Task: estimate the r2SCAN meta-GGA result for orthorhombic Sr<sub>2</sub>MnAs<sub>2</sub> (strontium manganese arsenide) [Ibam, #72].
Answer: mean-field ordering temperature 783 K and asymptotic Curie temperature -849 K

Task: estimate the HSE06 hybrid DFT result for rhombohedral TlInICl [R3m, #160].
Answer: calculated direct band gap 2.07 eV, calculated fundamental gap including spin–orbit effects 1.84 eV and calculated min. direct gap (incl. SOC) 1.90 eV

Q: What does r2SCAN+rVV10 give for triclinic C<sub>14</sub>H<sub>22</sub>O<sub>8</sub>P<sub>2</sub>S<sub>2</sub> [P-1, #2]?
A: The stiffness coefficient c<sub>24</sub> is -0.5 GPa, the stiffness coefficient c<sub>25</sub> is 2.2 GPa, the stiffness coefficient c<sub>26</sub> is 0.5 GPa, the stiffness coefficient c<sub>34</sub> is 4.8 GPa, the stiffness coefficient c<sub>35</sub> is -0.1 GPa and the stiffness coefficient c<sub>36</sub> is -1.9 GPa.

Q: What does r2SCAN meta-GGA give for tetragonal Li<sub>4</sub>TaO<sub>5</sub> (lithium tantalum oxide) [I4/m, #87]?
A: The wavelength at the reflectance minimum is 530 nm and the dip reflectivity R<sub>dip</sub> is 4 %.

Task: estimate the r2SCAN meta-GGA result for tetragonal Ca<sub>2</sub>Cu<sub>6</sub>Sb<sub>5</sub> (calcium copper antimonide) [I4/mmm, #139].
Answer: R at λ = 450 nm 52 %, R at λ = 550 nm 51 %, R at λ = 633 nm 49 % and R at λ = 650 nm 48 %

Task: estimate the r2SCAN+U+rVV10 result for K2LiNiBr6 [R-3m].
Answer: mean Bader atomic volume of potassium 22.8 Å^3, mean Bader atomic volume of lithium 3.6 Å^3, mean Bader atomic volume of nickel 10.5 Å^3 and mean Bader atomic volume of bromine 35.5 Å^3

Q: What does r2SCAN meta-GGA give for Au6GeBi2 [P-3m1]?
A: The ε<sub>2</sub>^inter(3 eV) is 13 and the ε<sub>2</sub>^inter(5 eV) is 6.1.

Q: What does r2SCAN+rVV10 shifted to the HSE06 gap give for monoclinic Rb<sub>2</sub>Ac<sub>2</sub>ZrS<sub>6</sub> (rubidium actinium zirconium sulfide) [C2/m, #12]?
A: The refractive index at 589 nm normal to the ab plane is 2.15, the refractive index along the a axis at 589 nm is 2.34 and the n (E ∥ b, λ = 589 nm) is 2.34.

Task: estimate the r2SCAN meta-GGA result for orthorhombic ZrCoIn intermetallic [Pmma, #51].
Answer: V/N 17.9 Å³/atom

Task: estimate the r2SCAN+rVV10 result for monoclinic C<sub>12</sub>H<sub>10</sub>Br<sub>2</sub>CdN<sub>4</sub>S<sub>2</sub> [C2/c, #15].
Answer: Cd 4d orbital occupancy per atom 10, centroid of the occupied Cd 4d PDOS (E<sub>VBM</sub> = 0) -7.42 eV, C 2p orbital occupancy per atom 2.5, centroid of the occupied C 2p PDOS (E<sub>VBM</sub> = 0) -5.46 eV, N 2p orbital occupancy per atom 3.3 and centroid of the occupied N 2p PDOS (E<sub>VBM</sub> = 0) -4.61 eV

Q: What does r2SCAN meta-GGA give for tetragonal LiCeOSe [P4/nmm, #129]?
A: The effective mass of electrons is 4.30 m_0.

Task: estimate the r2SCAN meta-GGA result for tetragonal Cu<sub>12</sub>GaGe<sub>3</sub> (copper gallium germanide) [P4/mmm, #123].
Answer: R at λ = 450 nm 45 %, R at λ = 550 nm 78 %, R at λ = 633 nm 87 % and R at λ = 650 nm 87 %

Task: estimate the r2SCAN meta-GGA result for orthorhombic UPtGe (uranium platinum germanide) [Pnma, #62].
Answer: stiffness coefficient c<sub>11</sub> 133 GPa, stiffness coefficient c<sub>12</sub> 66.9 GPa, stiffness coefficient c<sub>13</sub> 91.6 GPa, stiffness coefficient c<sub>22</sub> 234 GPa, stiffness coefficient c<sub>23</sub> 117 GPa and stiffness coefficient c<sub>33</sub> 225 GPa

Q: What does r2SCAN meta-GGA give for Y2RuIr [P4/mmm]?
A: The V<sub>zz</sub>(Y) is 0.28 ×10²¹ V/m², the EFG asymmetry parameter η at the Y site is 0.00, the V<sub>zz</sub>(Ru) is 1.88 ×10²¹ V/m², the EFG asymmetry parameter η at the Ru site is 0.00, the Ru quadrupolar coupling magnitude is 21.0 MHz and the maximum ruthenium nuclear quadrupole resonance (NQR) frequency is 6.29 MHz.

Task: estimate the r2SCAN shifted to the HSE06 gap result for orthorhombic In<sub>2</sub>SnO<sub>5</sub> (indium tin oxide) [Cmcm, #63].
Answer: absorption threshold for vertical transitions at α = 1 μm⁻¹ 3.57 eV, calculated offset of the absorption onset above the band gap 0.65 eV, absorption threshold for vertical transitions at α = 10 μm⁻¹ 4.24 eV, direct optical absorption coefficient α at λ = 589 nm 0.00 per μm and η<sub>max</sub> of an ideal 0.5 μm thick solar cell (direct transitions only) 0.9 %

Q: What does r2SCAN meta-GGA give for tetragonal Y<sub>5</sub>Rh<sub>4</sub>Sn intermetallic [P4/mmm, #123]?
A: The V<sub>zz</sub>(Sn) is -19.6 ×10²¹ V/m² and the EFG asymmetry parameter η at the Sn site is 0.00.

Q: What does r2SCAN meta-GGA give for tetragonal FrCa<sub>2</sub>Ta<sub>3</sub>O<sub>10</sub> (francium calcium tantalum oxide) [P4/mmm, #123]?
A: The r2SCAN band gap without spin-orbit coupling is 2.69 eV.

Q: What does r2SCAN meta-GGA give for tetragonal BaAg<sub>2</sub>CuF<sub>8</sub> (barium silver copper fluoride) [I-4, #82]?
A: The calculated energy gap is 0.00 eV.

Q: What does r2SCAN meta-GGA give for rhombohedral Hf<sub>3</sub>TiAl<sub>8</sub> intermetallic [R3m, #160]?
A: The V/N is 16.8 Å³/atom.

Q: What does r2SCAN meta-GGA give for tetragonal Y<sub>4</sub>ZrN<sub>5</sub> (yttrium zirconium nitride) [I4/m, #87]?
A: The stiffness coefficient c<sub>16</sub> is 2.9 GPa.

Q: What does r2SCAN meta-GGA give for tetragonal MnIrPdAl intermetallic [I-4m2, #119]?
A: The mean Bader atomic volume of manganese is 9.9 Å^3, the mean Bader atomic volume of iridium is 23.0 Å^3, the mean Bader atomic volume of palladium is 17.7 Å^3 and the mean Bader atomic volume of aluminum is 5.6 Å^3.

Q: What does r2SCAN+rVV10 shifted to the HSE06 gap give for monoclinic SrSn<sub>3</sub>S<sub>4</sub> (strontium tin sulfide) [Pm, #6]?
A: The refractive index n at 27° from [100] (λ = 589 nm) is 3.69, the 589 nm refractive index for polarization 29° off the c-axis is 3.93 and the n (E ∥ b, λ = 589 nm) is 4.47.

Task: estimate the r2SCAN meta-GGA result for CsPmMo2O8 [P-3m1].
Answer: effective mass of electrons 1.50 m_0

Task: estimate the r2SCAN meta-GGA result for tetragonal KAgO (potassium silver oxide) [I4/mmm, #139].
Answer: VB1–VB2 splitting 0.13 eV